DFT results

HSE06 hybrid DFT gives the (100) facet of Bi₂CdBa₂ (space group No. 36) (film 10.0 angstroms in thickness) an ionization energy of 3.77 eV.